r²SCAN gives InGa₅AsSb₅ (#156) a density of 5.510 g/cm³, a mean distance to the nearest neighbour of 2.621 Å, a lattice constant a of 4.337 Å, a lattice constant c of 21.22 Å and a mean distance from the Ga site to its 4 nearest neighbours of 2.646 Å. MS-PBEl predicts that Ga₄AlAs₃Sb₂ (#44) (remark: doubtful: it includes the strain energy of another functional's geometry) has a formation energy of -0.28 eV/atom. HSE gives CuMoFe2Pt4 (P4/mmm) (-0.75% biaxial strain in the (001) plane) a computed band gap of 0.00 eV. GGA-PBEsol predicts that Sr₂ZrPbO₆ (#146) has a volume of 14.2 Å³/atom. RPA@r2SCAN predicts that NaCl-type stannous sulfide (remark: doubtful: it includes the strain energy of another functional's geometry) has a formation energy of -0.48 eV/atom. Experiment gives SnS (Pnma) a formation enthalpy of -105 kJ/mol. r2SCAN+rVV10 predicts that Mn2ClI5 (Amm2) has a density of states within about 0.2 eV of the Fermi level of 0.646 states/eV per atom, a spin polarisation near the Fermi level of 97.09 % and a largest spin moment on one atom of 4.051 μB. rVV10 predicts that C12H9NOS2 (P21/c) (remark: doubtful: the cell isn't fully relaxed) has an electron effective mass of 3.53 m_e. GGA-PBEsol predicts that BaHfAsPO8 (Cm) (+0.8% biaxial strain in the (100) plane) (remark: doubtful) has a hole mass (harmonic mean over directions) of 3.808 m_e. GLLB-SC predicts that SrCu₂O₂ (#141) (+1.5% isotropic strain within the (110) plane) has a computed smallest direct gap of 3.253 eV. As measured, unstrained SrCu2O2 (tetragonal, I41/amd) has a band gap of 3.3 eV (direct). LDA (VWN) predicts that CdAg3 (Pm-3m) has a density of states within about 0.2 eV of the Fermi level of 0.276 states/eV per atom and a mean Fermi velocity of 12.56 10⁵ m/s. LDA gives PbCd₂SeTe₂ (#139) a formation energy of -0.34 eV/atom. mBEEF predicts that Ba₂Rh₂Zn (#15) (remark: doubtful: it includes the strain energy of another functional's geometry) has an energy relative to the R-3m structure of 70.35 meV/atom. vdW-DF3-opt1 predicts that Au₂In₂Sb (#164) has a volume of 23.9 Å³/atom. MACE-MPA-0 (machine-learned potential) gives ZrV₂SiC₄ (#156) a bulk modulus of 145 GPa. HSE gives caesium hexafluoromanganate(IV) (#164) a computed band gap of 5.41 eV. r²SCAN gives SrNi3O4 (P4/mmm) a formation energy of -1.48 eV/atom.